amorphous In-Ga mixed oxide with a molar In-to-Ga ratio of 3:1, O atom (bonded to 2 In and 2 Ga; 3.66 Å from the defect) at interstitial H (charge +1; as a hydroxyl; nearest metals Ga at 2.5 Å, In at 2.6 Å, In at 2.9 Å, In at 3.0 Å and In at 3.1 Å) | DFT (r2SCAN) (remark: not checked against measurements; a learned potential made the glass; without the cell's charged background, about 0.2 eV higher per unit of positive charge; with the core hole its sign may differ) | O 1s binding energy shift in the initial-state approximation, relative to the O mean in the pristine film 1.04 eV | initial-state ΔBE(O 1s) vs. the same atom without the defect 0.11 eV
a-In–Ga–Zn–O with cation ratio In:Ga:Zn = 2:3:1, O atom (bonded to 2 Ga and 1 Zn; 3.32 Å from the defect) at an O vacancy holding one H (charge +1; as H on metal; the missing O was bonded to 1 In, 2 Ga and 1 Zn; nearest metals Ga at 1.8 Å, Zn at 2.2 Å, In at 2.4 Å, Ga at 3.1 Å and Zn at 3.5 Å) | DFT (r2SCAN) (remark: not checked against measurements; a learned potential made the glass; includes a lasting rearrangement of the glass; without the cell's charged background, about 0.2 eV higher per unit of positive charge; with the core hole its sign may differ) | O 1s binding energy shift in the initial-state approximation, relative to the O mean in the pristine film 0.32 eV | initial-state ΔBE(O 1s) vs. the same atom without the defect 0.22 eV
amorphous Ga-Zn oxide (Ga:Zn = 1:5), O atom (bonded to 4 Zn; 2.71 Å from the defect) at an O vacancy with one H 2.4 Å away (charge -1; as H on metal; the missing O was bonded to 4 Zn; the metals nearest to the vacant site are Zn at 1.6 Å, Zn at 1.6 Å, Zn at 1.8 Å, Zn at 2.3 Å and Zn at 3.2 Å) | DFT (r2SCAN) (remark: not checked against measurements; a learned potential made the glass; the structure isn't a minimum in HSE06; it may ionize in a larger cell; metals trap two of the electrons, and in HSE06 such forms are almost never as stable as charge +1; without the cell's charged background, about 0.2 eV higher per unit of positive charge; with the core hole its sign may differ) | O 1s binding energy shift in the initial-state approximation, relative to the O mean in the pristine film 0.01 eV | initial-state ΔBE(O 1s) vs. the same atom without the defect -0.15 eV
amorphous In-Ga mixed oxide with a molar In-to-Ga ratio of 2:1, O atom (neighbours Ga at 1.81 Å (which has 4 O), Ga at 1.90 Å (4 O), In at 2.13 Å (6 O); 3.4 Å from the defect) at an O vacancy (charge 0; the missing O was bonded to 1 In and 2 Ga; nearest metals In at 1.5 Å, Ga at 1.9 Å, In at 3.2 Å, Ga at 3.2 Å and Ga at 3.4 Å) | DFT (r2SCAN) (remark: not checked against measurements; a learned potential made the glass; includes a lasting rearrangement of the glass; with the core hole its sign may differ) | O 1s binding energy shift in the initial-state approximation, relative to the O mean in the pristine film -0.02 eV | initial-state ΔBE(O 1s) vs. the same atom without the defect 0.49 eV
amorphous Ga2O3, O atom (bonded to 3 Ga; 2.65 Å from the defect) at an O vacancy holding one H (charge +1; as H on metal; the missing O was bonded to 3 Ga; nearest metals Ga at 1.9 Å, Ga at 2.2 Å, Ga at 2.6 Å, Ga at 2.7 Å and Ga at 2.9 Å) | DFT (r2SCAN) (remark: not checked against measurements; a learned potential made the glass; without the cell's charged background, about 0.2 eV higher per unit of positive charge; with the core hole its sign may differ) | O 1s binding energy shift in the initial-state approximation, relative to the O mean in the pristine film 0.62 eV | initial-state ΔBE(O 1s) vs. the same atom without the defect 0.18 eV
a-In–Ga–Zn–O with cation ratio In:Ga:Zn = 1:2:1, O atom (bonded to 3 Ga; 3.59 Å from the defect) at interstitial H (charge -1; as a hydroxyl; nearest metals Ga at 2.4 Å, Zn at 2.6 Å, In at 3.0 Å, Ga at 3.1 Å and Ga at 3.5 Å) | DFT (r2SCAN) (remark: not checked against measurements; a learned potential made the glass; it may ionize in a larger cell; metals trap two of the electrons, and in HSE06 such forms are almost never as stable as charge +1; without the cell's charged background, about 0.2 eV higher per unit of positive charge; with the core hole its sign may differ) | O 1s binding energy shift in the initial-state approximation, relative to the O mean in the pristine film 0.67 eV | initial-state ΔBE(O 1s) vs. the same atom without the defect 0.13 eV
a-In–Ga–Zn–O with cation ratio In:Ga:Zn = 10:1:1, O atom (bonded to 4 In; 3.87 Å from the defect) at interstitial H (charge -1; as H on metal; nearest metals In at 1.7 Å, In at 2.0 Å, In at 3.1 Å, In at 3.5 Å and Ga at 3.7 Å) | DFT (r2SCAN) (remark: not checked against measurements; a learned potential made the glass; usually not the lowest form at this charge; without the cell's charged background, about 0.2 eV higher per unit of positive charge; with the core hole its sign may differ) | O 1s binding energy shift in the initial-state approximation, relative to the O mean in the pristine film -0.51 eV | initial-state ΔBE(O 1s) vs. the same atom without the defect -0.10 eV
a-In–Ga–Zn–O with cation ratio In:Ga:Zn = 3:1:2, O atom (bonded to 1 In, 2 Ga and 2 Zn; to 1 In, 2 Ga and 1 Zn without the defect; 3.44 Å from the defect) at an O vacancy with one H 3.3 Å away (charge -1; as H on metal; the missing O was bonded to 3 In and 1 Zn; the metals nearest to the vacant site are In at 1.7 Å, In at 2.1 Å, In at 2.5 Å, In at 2.7 Å and Zn at 3.7 Å) | DFT (r2SCAN) (remark: not checked against measurements; a learned potential made the glass; it may ionize in a larger cell; metals trap two of the electrons, and in HSE06 such forms are almost never as stable as charge +1; without the cell's charged background, about 0.2 eV higher per unit of positive charge; with the core hole its sign may differ) | O 1s binding energy shift in the initial-state approximation, relative to the O mean in the pristine film -0.17 eV | initial-state ΔBE(O 1s) vs. the same atom without the defect 0.00 eV